Simulation summary

[optB86b-vdW] orthorhombic RhOBr in Pmmn, orthorhombic: theoretical band gap = 0.0 eV